r²SCAN+rVV10 gives Mg2CdZn3O6 (space group R3, rhombohedral) a ΔH_mix relative to MgZnO2 (P3m1) and CdZnO2 (P3m1) of -6.417 meV atom⁻¹.
HSE06+D3(BJ) gives MgCd2Zn3O6 (space group R3, rhombohedral) (remark: doubtful: it includes the strain energy of another functional's geometry) a ΔH_mix relative to MgZnO2 (P3m1) and CdZnO2 (P3m1) of -5.282 meV atom⁻¹.